Simulation summary

•Ga≡N3 defect near the interface of SiO2 on polar-face Al0.25Ga0.75N, 0.6 Å into the Al0.25Ga0.75N from interface 1, the metal face, (0001), of Al0.25Ga0.75N against SiO2, total charge 0, reaction: among the atoms of Ga• + H2S, a step that breaks Ga-O and S-H and forms Al-S, Ga-O and O-H / LC-ωPBE (remark: one path at one site in one model; a more direct path may be much lower; more than one step, with one saddle converged; not checked against measurements) / apparent activation energy relative to the separated neutral dangling bond and gas-phase H2S: 1.06 eV
Si dangling bond back-bonded to three O atoms near the interface of SiO2 on Si0.75Ge0.25(001) strained to Si, 3.6 Å into the amorphous SiO2 from interface 2, total charge 0, reaction: Si• + H2S → Si-SH + H / RPBE (remark: one path at one site in one model; no saddle lies above both ends; not checked against measurements) / apparent activation energy relative to the separated neutral dangling bond and gas-phase H2S: 0.64 eV